compound & space group & case & theory & ionisation energy [eV] \\
\hline
(110) rutile germanium dioxide surface & P4$_2$/mnm, No. 136 & film 15.7 angstroms in thickness & DFT (PBEsol) & 7.81 \\